Simulation summary

rhabdophane-type LaPO<sub>4</sub>, neutral point defect O<sub>i</sub>, 36-atom supercell | DFT-PBEsol | calculated largest energy gap near the Fermi level: 4.341 eV | calculated energy of the lowest unoccupied state relative to the highest occupied state: 4.341 eV [experiment: undoped LaPO4 (P21/c): band gap 8.7 eV]
Zn<sub>2</sub>Cl<sub>3</sub>Br [Pmm2], point defect Se<sub>Cl</sub> (site 3 of 3), 1 out of 12 | LDA (VWN) | cell spin magnetic moment: 1 Bohr magnetons | largest on-site spin moment: 0.466 Bohr magnetons
Ti<sub>6</sub>SnSb<sub>2</sub> [P-62m] | DFT (LDA) | D(E) averaged from about 0.2 eV below to about 0.2 eV above E<sub>F</sub>: 0.741 states/eV per atom
Y<sub>3</sub>GeC [Cmcm], (1 0 0) facet, 5.5-Å-thick slab | mBEEF | calculated energy gap: 0.00 eV
palmierite-type Ba3Nb2O8 [R-3m] | DFT-PBEsol | calculated energy gap: 4.55 eV
MgHg2Te3 [Cmc21] | TM | hole effective mass m<sub>h</sub>* harmonically averaged over directions: 0.182 m0
Ba<sub>3</sub>Rh<sub>3</sub>CuIr<sub>2</sub>Sn<sub>6</sub> [F222] | DFT-r2SCAN | average distance from Cu to its 4 nearest neighbors: 2.579 Å
Li3SbNi2O6 [C2/m], neutral Ni vacancy, 36-atom cell | DFT-PBEsol | calculated largest energy gap near the Fermi level: 0.231 eV | calculated energy of the lowest unoccupied state relative to the highest occupied state: 0.000 eV
VIr2Al8 [Immm], (001) surface, 16.6 Å film | DFT-r2SCAN | avg. NN distance r<sub>NN</sub>: 2.553 Å | z<sub>max</sub> − z<sub>min</sub> of the slab's atomic positions: 15.14 Å | minimum nearest-neighbour distance: 2.455 Å
YAgSnTe<sub>3</sub> [P2<sub>1</sub>/m], (0 0 1) facet, 9.4-Å-thick slab | vdW-DF2 (remark: doubtful: it includes the strain energy of another functional's geometry) | specific surface energy: 0.20 J m-2
CsLiCdO<sub>2</sub> [P-1], (0 1 0) facet, 22.5-Å-thick slab | DFT-HSE06 | ionization energy: 4.32 eV
Sc<sub>2</sub>In<sub>3</sub> [P4/m], neutral point defect In<sub>Sc</sub>, 30-atom supercell, Sc-rich conditions | DFT-HSE06 (remark: doubtful: it includes the strain energy of another functional's geometry) | formation energy: 2.18 eV